DFT results

* pristine Pd(111), O atom (in C5O5W; bonded to C; O-C 1.14 Å) of reacted W(CO)6 (split into C5O5W (on Pd) and CO (on Pd)), adsorbate coverage of 0.95 per nm²: r2SCAN on r2SCAN+rVV10 geometries (remark: other products may be lower) Bader charge of O (ground state) -1.09 e
* clean β-Ga₂O₃(010) slab, surface O atom (bonded to 2 Ga, and to C of the adsorbate; 0.1 Å above the adsorbate-free surface's top heavy atom) beside intact adsorbed Mo(CO)6, adsorbate coverage of 0.73 per nm²: r2SCAN on r2SCAN+rVV10 geometries (remark: the surface is metastable, as it has a lower form) Bader charge of O (ground state) -1.22 e, Bader charge of O (with the core hole, counting its charge) -0.76 e
* cubic yttria, Ca_Y-V_O, charge -1, on the Y site with 6 O at 2.28 Å, atom: O with 3 Y at 2.21 to 2.30 Å and 1 Ca at 2.37 Å, 2.4 Å from the defect: r2SCAN (remark: leaves out electrons in basins with no nucleus) Bader charge of O (ground state) -1.47 e, change in the Bader charge of O (from the perfect crystal) 0.00 e
* bixbyite In2O3 [Ia-3], Mg on In's site next to W on In's site, charge +2, on the In site with 6 O at 2.18 Å and the In site with 6 O at 2.13 to 2.23 Å, atom: O with 1 W at 1.85 Å and 2 In at 2.29 to 2.42 Å, 1.9 Å from the defect: r2SCAN Bader charge of O (ground state) -1.17 e, change in the Bader charge of O (from the perfect crystal) 0.12 e
* HfO₂(001) (monoclinic, hydroxylated, bridging OH at 7.6 nm⁻²), surface O atom (bonded to 2 Hf, and to Mo of the adsorbate; 0.1 Å below the adsorbate-free surface's top heavy atom; O-Hf 2.05 to 2.14 Å, O-adsorbate Mo 2.00 Å; one of 2 alike) beside the adsorbed product of the step O-H* + O-MoO2Cl* → (O)2MoO2* + HCl (earlier: MoO2Cl2 binds at O-H and loses Cl as HCl), adsorbate coverage of 0.95 per nm²: r2SCAN on r2SCAN+rVV10 geometries (remark: the product may have lower forms) Bader charge of O (ground state) -1.21 e, Bader charge of O (with the core hole, counting its charge) -0.77 e, range of the initial-state O 1s shifts over the like atoms (highest less lowest) 0.26 eV
* pristine Cu(111), O atom (bonded to C and Si; one of 3 alike) of intact adsorbed (3-aminopropyl)triethoxysilane, adsorbate coverage of 0.67 per nm²: r2SCAN on r2SCAN+rVV10 geometries (remark: the hole is probably overscreened in this small cell) Bader charge of O (with the core hole, counting its charge) -0.80 e, adsorbate's gain of Bader electrons with the core hole (which overstates the charge transfer) 0.28
* tetragonal hafnium orthosilicate [I4₁/amd], V_Hf-Hᵢ, charge -1, atom: O with 1 O at 1.49 Å, 1 Si at 1.71 Å and 1 Hf at 2.36 Å, 2.3 Å from the defect: r2SCAN Bader charge of O (ground state) -0.85 e, change in the Bader charge of O (from the perfect crystal) 0.63 e
* (101) face of alpha-cristobalite SiO₂ carrying 4.9 hydroxyls per square nanometre as single silanols, surface O atom (bonded to Si, and to Si of the adsorbate; level with the adsorbate-free surface's top heavy atom) beside the adsorbed product of the step O-SiH2I* + O3 → O-SiHI(OOOH)* (earlier: SiH2I2 binds at O-H and loses I as HI), adsorbate coverage of 0.61 per nm²: r2SCAN on r2SCAN+rVV10 geometries (remark: the product may have lower forms) Bader charge of O (ground state) -1.63 e, Bader charge of O (with the core hole, counting its charge) -0.92 e
* α-aluminum oxide, Cl_O-Ga_Al, in the q = -1 charge state: r2SCAN Bader charge of O (one atom 4.3 Å from the defect's centre) -1.67 e, Bader charge of O (one atom 5.0 Å from the defect's centre) -1.67 e
* bare zinc-blende ZnS(110), O atom (bonded to S and Zn of the surface; O-surface S 1.51 Å, O-surface Zn 1.96 Å; one of 2 alike) of reacted O3 (split into 3 × O (on S and Zn)), coverage 0.82 per nm²: r2SCAN on r2SCAN+rVV10 geometries (remark: other products may be lower) Bader charge of O (ground state) -1.30 e, Bader charge of O (with the core hole, counting its charge) -0.76 e, adsorbate's gain of Bader electrons with the core hole (which overstates the charge transfer) 0.30, range of the initial-state O 1s shifts over the like atoms (highest less lowest) 0.08 eV
* clean GaN(10-10) slab, O atom (in HO2; bonded to O, and to Ga of the surface) of reacted H2O2 (split into HO2 (on Ga) and H (on N)), adsorbate coverage of 1.01 per nm²: r2SCAN on r2SCAN+rVV10 geometries (remark: other products may be lower; less sure, as electrons probably drifted into a level that the hole pulls down) Bader charge of O (with the core hole, counting its charge) -0.32 e, adsorbate's gain of Bader electrons with the core hole (which overstates the charge transfer) 0.57
* clean β-Si₃N₄(0001) slab, O atom (bonded to C and Si, and to Si of the surface; O-C 1.45 Å, O-Si 1.99 Å, O-surface Si 1.65 Å) of intact adsorbed Si(OEt)4, adsorbate coverage of 0.67 per nm²: r2SCAN on r2SCAN+rVV10 geometries (remark: the surface is metastable, as it has a lower form; partly dissociated, with a bond stretched by over 18%) Bader charge of O (ground state) -1.45 e, Bader charge of O (with the core hole, counting its charge) -0.85 e, adsorbate's gain of Bader electrons with the core hole (which overstates the charge transfer) 0.18
* argutite (germania), F_O-Si_Ge, charge +1, atom: O with 1 Si at 1.70 Å and 2 Ge at 1.89 Å, 1.7 Å from the defect: r2SCAN Bader charge of O (ground state) -1.43 e, change in the Bader charge of O (from the perfect crystal) -0.14 e
* bare Ru(0001), O atom (bonded to C, and to Ru of the surface; accepting an H bond from O) of intact adsorbed 2,2,6,6-tetramethyl-3,5-heptanedione (enol), coverage 0.63 per nm²: r2SCAN on r2SCAN+rVV10 geometries Bader charge of O (ground state) -1.10 e, Bader charge of O (with the core hole, counting its charge) -0.72 e, adsorbate's gain of Bader electrons with the core hole (which overstates the charge transfer) 0.72
* clean NiAl(110) slab, O atom (bonded to W, and to Al of the surface) of intact adsorbed WOCl4, adsorbate coverage of 1.08 per nm²: r2SCAN on r2SCAN+rVV10 geometries (remark: partly dissociated, with a bond stretched by over 18%) Bader charge of O (ground state) -1.11 e, Bader charge of O (with the core hole, counting its charge) -0.77 e, adsorbate's gain of Bader electrons with the core hole (which overstates the charge transfer) 0.86
* hexagonal La2O3 [P-3m1], Ge on La's site next to Zr on La's site, charge -2: r2SCAN Bader charge of O (one atom 4.0 Å from the defect's centre) -1.42 e, Bader charge of O (mean over 2 atoms 4.1 Å from the defect's centre) -1.41 e, Bader charge of O (one atom 4.3 Å from the defect's centre) -1.39 e, Bader charge of O (one atom 4.4 Å from the defect's centre) -1.43 e, Bader charge of La (one atom 4.4 Å from the defect's centre) 2.07 e, Bader charge of La (one atom 4.9 Å from the defect's centre) 2.03 e
* monoclinic ZrO2 [P21/c], Al on Zr's site next to Ge on Zr's site, charge -1: r2SCAN Bader charge of O (one atom 2.9 Å from the defect's centre) -1.38 e, Bader charge of Zr (one atom 3.0 Å from the defect's centre) 2.67 e, Bader charge of O (one atom 3.0 Å from the defect's centre) -1.42 e, Bader charge of O (one atom 3.4 Å from the defect's centre) -1.30 e, Bader charge of O (mean over 2 atoms 3.8 Å from the defect's centre, the lower in value of 2 sorts there) -1.42 e, Bader charge of O (one atom 3.8 Å from the defect's centre, the higher in value of 2 sorts there) -1.33 e
* hydroxylated rutile-phase SnO₂(110) with 4.7 on-top OH and 4.7 bridging OH per square nanometre, surface O atom (bonded to Sn, and to Si of the adsorbate; accepting an H bond from O; level with the adsorbate-free surface's top heavy atom) beside the adsorbed product of the step O-H* + SiH3(NiPr2) → O-SiH3* + HNiPr2, adsorbate coverage of 0.78 per nm²: r2SCAN on r2SCAN+rVV10 geometries (remark: the product may have lower forms) Bader charge of O (ground state) -1.49 e, Bader charge of O (with the core hole, counting its charge) -0.87 e
* NH₂-, OH- and NH-terminated amorphous Si₂N₂O (1.7, 3.4 and 3.4 per nm², respectively), O atom (in O2; bonded to O; accepting an H bond from N) of reacted O3 (split into O2 (on Si) and H2NO (with NH2 from the slab, with no bond to the surface)), adsorbate coverage of 0.85 per nm²: r2SCAN on r2SCAN+rVV10 geometries (remark: one small patch, and a learned potential made the glass; the surface is metastable, as it has a lower form; other products may be lower; less sure, as electrons probably drifted into a level that the hole pulls down) Bader charge of O (with the core hole, counting its charge) -0.16 e, adsorbate's gain of Bader electrons with the core hole (which overstates the charge transfer) 0.43
* antiferrodistortive STO, Mg_Ti-V_O, charge 0, on the O site with 2 Ti at 1.96 Å and 4 Sr at 2.76 Å: r2SCAN Bader charge of O (one atom 3.4 Å from the defect's centre) -1.33 e, Bader charge of Ti (mean over 2 atoms 3.9 Å from the defect's centre) 2.28 e, Bader charge of Sr (one atom 3.9 Å from the defect's centre) 1.62 e, Bader charge of Ti (one atom 4.8 Å from the defect's centre) 2.29 e, Bader charge of O (one atom 4.9 Å from the defect's centre) -1.26 e
* a-Ta₂O₅ with OH coverage of 4.7 nm⁻², surface O atom (bonded to 2 H and Ta; donating an H bond to Cl; 2.0 Å below the adsorbate-free surface's top heavy atom) beside reacted HCl (split into Cl (on Ta) and H (on O)), adsorbate coverage of 0.79 per nm²: r2SCAN on r2SCAN+rVV10 geometries (remark: one small patch, and a learned potential made the glass; the surface is metastable, as it has a lower form; other products may be lower) Bader charge of O (ground state) -1.29 e, Bader charge of O (with the core hole, counting its charge) -0.90 e
* pristine Pt(111), O atom (in CO; bonded to C) of the adsorbed product of the step W(CO)6 → W(CO)5* + CO*, adsorbate coverage of 0.94 per nm²: r2SCAN on r2SCAN+rVV10 geometries (remark: the program warned about the relaxation's electronic state; the product may have lower forms) Bader charge of O (ground state) -1.06 e, Bader charge of O (with the core hole, counting its charge) -0.70 e, adsorbate's gain of Bader electrons with the core hole (which overstates the charge transfer) 0.90
* HfZrO4 [Pc], La on Hf's site next to a vacancy of O, polar orthorhombic phase, Hf and Zr in alternate (001) planes, charge -3, on the O site with 2 Hf at 2.04 to 2.13 Å and 1 Zr at 2.17 Å: r2SCAN (remark: the vacancy's electrons may be shared out unevenly) Bader charge of O (one atom 3.0 Å from the defect's centre) -1.35 e, Bader charge of O (mean over 2 atoms 3.1 Å from the defect's centre) -1.35 e, Bader charge of Zr (one atom 3.2 Å from the defect's centre) 2.45 e, Bader charge of O (one atom 3.3 Å from the defect's centre) -1.38 e, Bader charge of Zr (one atom 3.3 Å from the defect's centre) 2.45 e, Bader charge of O (one atom 3.4 Å from the defect's centre) -1.33 e
* MgO [Fm-3m], Al on Mg's site next to Ga on Mg's site, charge 0, atom: O with 1 Al at 1.93 Å, 4 Mg at 1.97 to 2.34 Å and 1 Ga at 2.34 Å, 1.9 Å from the defect: r2SCAN Bader charge of O (ground state) -1.66 e, change in the Bader charge of O (from the perfect crystal) 0.01 e